Simulation summary

r2SCAN gives S-decorated O vacancy near the interface of amorphous HfO₂ on amorphous In₂O₃ (at a depth of 5.4 Å in amorphous HfO₂ from interface 1) (remark: one site in one model; one charge is only metastable; the defect moves or rebonds away from this site; a nearby site is lower; a lower state of another sort isn't counted; includes a wider rearrangement of the stack; an unsure charge correction; its depth differs with its charge; the same calculation in HSE06 missed its lab check) a (+6/+5) charge transition level above the VBM of amorphous In₂O₃ of 3.26 eV.